{"formula": "Sr2CaAg3", "sg": "P4/mmm", "xc": "r²SCAN", "heat of formation [eV/atom]": -0.2}